DFT results

Within RPA@r²SCAN, TiSi4C5 [I-4] is found to have a ΔEf of -0.20 eV per atom.

Within PBEsol, Zn4BeS4Se [R3m] is found to have a lowest zone-center optical phonon frequency (negative if imaginary) of 44.89 cm-1, a mean high-frequency relative permittivity of 6.143, a n_avg (long-wavelength limit, mean over directions) of 2.478 and a birefringence Δn (ne − no) of 0.024.

Within r²SCAN+D4, Si2CN4 [Aea2] (biaxial ε∥ = +1%, (001) plane) is found to have an εs of 6.3.

Within HSE06+BSE, GaSnNaF6 [P3] (in the InSnGaF6 lattice) is found to have a lowest direct exciton binding energy of 1.434 eV, an EX (lowest bright state) of 4.182 eV and an index of refraction n at a wavelength of 589 nm accounting for electron-hole attraction of 1.733.